At the r²SCAN level, a (11-20)-oriented surface of 4H-zinc sulphide (terminated by ZnS over ZnS, from the bulk band edges) shows an E_vac − E_VBM of 6.3 eV. Experiment gives ZnS (phase not stated) an ionisation energy of 7.5 eV.
At the r²SCAN level, a random solid solution of Pd0.5Pt0.5Ge (Pnma, orthorhombic) shows an enthalpy of mixing of -11.5 meV/atom, a regular-solution interaction parameter of -0.092 eV per shared site, a D_calc of 11.39 g/cm^3 and a relative volume of mixing ΔV_mix/V_Vegard of 0.0 %.
According to r²SCAN+rVV10, the (001) surface of NaAu(CN3S2)2·3H2O (P-1) (ending in H over O, from the bulk band edges) has an electron affinity of 2.8 eV.
According to r²SCAN with HSE06 band edges, Fe replacing Sb in BaSbO2Cl (Cmcm, orthorhombic) has an unpaired-electron count n_unp at a net charge of +1 of 4, an unpaired-electron count n_unp at a net charge of 0 of 3 and an unpaired-electron count n_unp at a net charge of -1 of 4.
According to r²SCAN, a neutral O-site vacancy in topaz (Al2SiO4F2) (Wyckoff 4c, x = 0.03, y = 0.25, z = 0.3, oxygen-rich) has a ΔEf of 6.9 eV.
According to r²SCAN, a (2 1 1)-oriented surface of Mo (molybdenum) (terminated by Mo over Mo) has an E_surf of 3.1 J/m². In experiments on Mo (bcc, Im-3m), the mean surface energy is 2.2 J/m².
At the r²SCAN+rVV10 level, the (001) surface of La5Al4Br4 (I4/mcm) (ending in half a plane of Br over Br) shows a vacuum work function of 3.5 eV.
At the r²SCAN+rVV10 level, LiZnCl3 (Cmc21) shows a nearest-neighbour bond length d(Zn–Cl) of 2.21 Å and a nearest-neighbour bond length d(Li–Cl) of 2.45 Å.